Computed values

Al2PAs (P3m1), +0.5% uniaxial strain along [11-20]
functional: DFT-LDA
lattice parameter along the a axis: 3.911 Å
lattice parameter c: 19.14 Å
crystallographic density Dx: 3.131 g/cc
nearest-neighbor distance averaged over all atoms: 2.378 Å
minimum first-shell coordination distance d_min of As: 2.412 Å
longest As–X distance (X = first-shell neighbor): 2.434 Å

Zn3BeS4 (P3m1), biaxial ε∥ = -1%, (11-20) plane
functional: r2SCAN meta-GGA
lattice parameter along the a axis: 3.694 Å
lattice parameter c: 12.13 Å
crystallographic density Dx: 3.827 g/cc
nearest-neighbor distance averaged over all atoms: 2.234 Å
minimum first-shell coordination distance d_min of Be: 2.090 Å
longest Be–X distance (X = first-shell neighbor): 2.239 Å

WS2, freestanding sheet
functional: DFT (PBEsol)
lattice parameter along the a axis: 3.146 Å
nearest-neighbor distance averaged over all atoms: 2.399 Å
vertical distance between the top and bottom atoms: 3.134 Å

ZnHgTe2 (P-4m2), biaxial ε∥ = -1.5%, (110) plane
functional: DFT (PBE)
lattice parameter along the a axis: 4.533 Å
lattice parameter c: 6.359 Å
crystallographic density Dx: 6.629 g/cc
nearest-neighbor distance averaged over all atoms: 2.731 Å
minimum first-shell coordination distance d_min of Hg: 2.850 Å
longest Hg–X distance (X = first-shell neighbor): 2.850 Å

Ti3NbO8 (P2/m), biaxial ε∥ = +2%, (010) plane
functional: r2SCAN meta-GGA
lattice parameter along the a axis: 4.759 Å
lattice parameter b: 2.936 Å
lattice parameter c: 9.523 Å
crystallographic density Dx: 4.550 g/cc
nearest-neighbor distance averaged over all atoms: 1.978 Å
minimum first-shell coordination distance d_min of O: 1.939 Å

Al2ZnNiZr2 (C2/m), biaxial ε∥ = -1%, (001) plane
functional: DFT (PBEsol)
lattice parameter along the a axis: 9.797 Å
lattice parameter b: 3.770 Å
lattice parameter c: 5.298 Å
crystallographic density Dx: 6.120 g/cc
nearest-neighbor distance averaged over all atoms: 2.544 Å
minimum first-shell coordination distance d_min of Zr: 2.791 Å

GdPt4In (F-43m)
functional: DFT (PBEsol)
lattice parameter along the a axis: 7.555 Å
crystallographic density Dx: 16.21 g/cc
nearest-neighbor distance averaged over all atoms: 2.819 Å
minimum first-shell coordination distance d_min of Gd: 3.133 Å
longest Gd–X distance (X = first-shell neighbor): 3.271 Å

In3P2As (P3m1), biaxial ε∥ = +1%, (0001) plane
functional: DFT-LDA
lattice parameter along the a axis: 4.195 Å
lattice parameter c: 20.39 Å
crystallographic density Dx: 5.144 g/cc
nearest-neighbor distance averaged over all atoms: 2.549 Å
minimum first-shell coordination distance d_min of In: 2.531 Å
longest In–X distance (X = first-shell neighbor): 2.614 Å

P2Te3 (Pnma)
functional: PBE+D3(BJ)
lattice parameter along the a axis: 10.29 Å
lattice parameter b: 3.838 Å
lattice parameter c: 12.94 Å
crystallographic density Dx: 5.783 g/cc
nearest-neighbor distance averaged over all atoms: 2.564 Å
minimum first-shell coordination distance d_min of Te: 2.544 Å

HgCdSeTe (R3m), biaxial ε∥ = +2%, (0001) plane
functional: DFT (PBE)
lattice parameter along the a axis: 4.644 Å
lattice parameter c: 21.94 Å
crystallographic density Dx: 6.316 g/cc
nearest-neighbor distance averaged over all atoms: 2.771 Å
minimum first-shell coordination distance d_min of Se: 2.726 Å
longest Se–X distance (X = first-shell neighbor): 2.777 Å

CrO3 (Ama2), +0.75% uniaxial strain along [001]
functional: PBE+D3(BJ)
lattice parameter along the a axis: 5.748 Å
lattice parameter b: 8.447 Å
lattice parameter c: 4.818 Å
crystallographic density Dx: 2.839 g/cc
nearest-neighbor distance averaged over all atoms: 1.626 Å
minimum first-shell coordination distance d_min of O: 1.581 Å
lab value: CrO3 (oC16, Ama2): a = 5.74 Å (on the paper's own axes); unstrained CrO3 (Ama2): density 2.82 g/cm³ (single crystal, X-ray density, X-ray diffraction)

Ge2Si (I-4m2)
functional: r2SCAN meta-GGA
lattice parameter along the a axis: 3.954 Å
lattice parameter c: 16.72 Å
crystallographic density Dx: 4.405 g/cc
nearest-neighbor distance averaged over all atoms: 2.412 Å
minimum first-shell coordination distance d_min of Ge: 2.404 Å
longest Ge–X distance (X = first-shell neighbor): 2.443 Å

CrB-type YSi (Cmcm)
functional: DFT (PBE)
lattice parameter along the a axis: 4.280 Å
lattice parameter b: 10.56 Å
lattice parameter c: 3.837 Å
crystallographic density Dx: 4.481 g/cc
nearest-neighbor distance averaged over all atoms: 2.728 Å
shortest Y–X distance (X any atom): 2.954 Å
lab value: a = 4.25 Å (on the paper's own axes), density 4.53 g/cm³ (X-ray)

10H-ZnS, biaxial ε∥ = +0.8%, (0001) plane
functional: r2SCAN meta-GGA
lattice parameter along the a axis: 3.839 Å
lattice parameter c: 30.98 Å
crystallographic density Dx: 4.091 g/cc
nearest-neighbor distance averaged over all atoms: 2.337 Å
minimum first-shell coordination distance d_min of S: 2.335 Å
longest S–X distance (X = first-shell neighbor): 2.345 Å
lab value: unstrained ZnS (phase not stated): density 4.08 g/cm³; unstrained ZnS (wurtzite 10H, P63mc): a = 3.824, c = 31.2 Å

Pt7Ni (P2/m), +2% biaxial strain in the (001) plane
functional: DFT (PBEsol)
lattice parameter along the a axis: 4.833 Å
lattice parameter b: 2.799 Å
lattice parameter c: 8.914 Å
crystallographic density Dx: 19.95 g/cc
nearest-neighbor distance averaged over all atoms: 2.683 Å
minimum first-shell coordination distance d_min of Ni: 2.641 Å

HoCoCd2Ga3 (P-4m2), +3% biaxial strain in the (001) plane
functional: DFT (PBE)
lattice parameter along the a axis: 4.494 Å
lattice parameter c: 6.968 Å
crystallographic density Dx: 7.762 g/cc
nearest-neighbor distance averaged over all atoms: 2.751 Å
minimum first-shell coordination distance d_min of Cd: 2.643 Å
longest Cd–X distance (X = first-shell neighbor): 3.179 Å